DFT (PBEsol) predicts that CuGeNO (Pmc21, orthorhombic) has a computed energy band gap of 0.7 eV.